WC gives monoclinic ordered Sn0.2Si0.8 [Cm, #8] (under biaxial strain of +1% in the (010) plane) an E_strained − E_unstrained of 2.411 meV atom⁻¹ and an average in-plane stress (σxx + σyy)/2 (tensile > 0) of 1.671 GPa.
DFT (PBE) gives monoclinic ordered Ge1.5Si1.5N4 [Cc, #9] (+2% biaxial strain parallel to (100), zero out-of-plane strain) an E_strained − E_unstrained of 12.71 meV atom⁻¹ and an average in-plane stress (σxx + σyy)/2 (tensile > 0) of 8.384 GPa.
PET-OMAD-S (machine-learned potential) predicts that rhombohedral ordered Sn0.25Si0.75 [R3m, #160] (+1.5% biaxial strain parallel to (0001), zero out-of-plane strain) has an E_strained − E_unstrained of 5.443 meV atom⁻¹ and an average in-plane stress (σxx + σyy)/2 (tensile > 0) of 2.378 GPa.
DFT-LDA gives Cs2YAsSe [P-6m2] (+2% biaxial strain in the (0001) plane) an E_strained − E_unstrained of 7.499 meV atom⁻¹ and an average in-plane stress (σxx + σyy)/2 (tensile > 0) of 1.535 GPa.
PBE+D3 gives cubic ordered Mg0.75Zn0.25O [Pm-3m, #221] (-0.5% strain applied along the [110] axis) an E_strained − E_unstrained of 0.212 meV atom⁻¹ and a σ_uniaxial (tensile > 0) of -1.388 GPa.
DFT (PBEsol) predicts that HfZr3Ti2N6 [Amm2] (-3% biaxial strain in the (001) plane) has an E_strained − E_unstrained of 45.38 meV atom⁻¹ and an average in-plane stress (σxx + σyy)/2 (tensile > 0) of -23.64 GPa.
PET-MAD-S 1.6 (machine-learned potential) gives hexagonal InAlO3 [P63/mmc, #194] (under biaxial strain of +1% in the (0001) plane) an E_strained − E_unstrained of 2.314 meV atom⁻¹ and an average in-plane stress (σxx + σyy)/2 (tensile > 0) of 3.346 GPa.
PBE+D3(BJ) predicts that Zn2NCl [R3m] (+2% biaxial strain in the (0001) plane, other dimensions held) has an E_strained − E_unstrained of 7.571 meV atom⁻¹ and an average in-plane stress (σxx + σyy)/2 (tensile > 0) of 3.723 GPa.
DFT (PBE) gives cubic Zn4WO7 [F-43m, #216] (under biaxial strain of +2% in the (111) plane) (remark: doubtful: it includes the strain energy of another functional's geometry) an E_strained − E_unstrained of -15.53 meV atom⁻¹.
r²SCAN+D3(BJ) gives a sheet of Zn2PBr (+0.75% uniaxial strain along the shortest lattice vector) an E_strained − E_unstrained of 0.333 meV atom⁻¹ and a uniaxial membrane stress (negative in compression) of 0.427 N/m.
PET-OMat-S (machine-learned potential) gives monoclinic Si8C7Ge [Pm, #6] (under biaxial strain of -1% in the (100) plane) an E_strained − E_unstrained of 2.857 meV atom⁻¹ and an average in-plane stress (σxx + σyy)/2 (tensile > 0) of -4.033 GPa.
DFT (PBE) gives orthorhombic ordered Si0.5Ge0.5 [Pnma, #62] (+1% strain applied along the [010] axis) an E_strained − E_unstrained of 0.984 meV atom⁻¹ and a σ_uniaxial (tensile > 0) of 1.426 GPa.
rigid-ion Morse (force field) gives monoclinic ZrO2 (under biaxial strain of +1.5% in the (001) plane) an E_strained − E_unstrained of 8.742 meV atom⁻¹ and an average in-plane stress (σxx + σyy)/2 (tensile > 0) of 7.842 GPa.
EAM (force field) gives tetragonal MoCoNiCu [I-4m2, #119] (under +1.5% shear between [110] and [001]) an E_strained − E_unstrained of 0.631 meV atom⁻¹ and a τ of 1.094 GPa.
MACE-MPA-0 (machine-learned potential) gives a sheet of ordered In0.5Ga0.5S (in-plane uniaxial ε = +1.5%, ⊥ shortest lattice translation) an E_strained − E_unstrained of 1.165 meV atom⁻¹ and a uniaxial membrane stress (negative in compression) of 0.786 N/m.
PET-OMat-S+D3(BJ) (machine-learned potential) predicts that monoclinic SnPtS4 [P2/m, #10] (under biaxial strain of -0.5% in the (100) plane) has an E_strained − E_unstrained of 0.529 meV atom⁻¹ and an average in-plane stress (σxx + σyy)/2 (tensile > 0) of -0.877 GPa.